First-principles data

compound, symmetry, case, functional, remark, defect formation energy [eV]
Sc2Rh4ZnGa, No. 123, "neutral rhodium-on-gallium antisite (Rh_Ga), vs. pure elements, 32 atoms/cell", r2SCAN+SOC, -, 3.01
TaNi6Ga, No. 187, "neutral vacancy on the nickel sublattice (V_Ni) (site 2 of 2), vs. pure elements, 24 atoms/cell", SOGGA, doubtful: it includes the strain energy of another functional's geometry, 1.93